Computed values

r2SCAN+rVV10 run on amorphous Sc2O3 network, reaction Sc-O + H2O → Sc-OH + H-O of one molecule with one Sc-O bond, at one 2.11 Å bond picked for a low transition state and for a low product, with the attacked Sc bonded to 6 O, and the leaving O to 4 Sc at angles of 101°, 104° and 113° to the bond, with the molecule beside it, before it reacts (remark: a learned potential made the glass) finished: partial charge of the attacked scandium from Bader analysis = 2.08 e, net Bader charge on the departing O = -1.37 e, net Bader charge on the reacting molecule's O = -1.36 e, transferred-H Bader charge = 0.63 e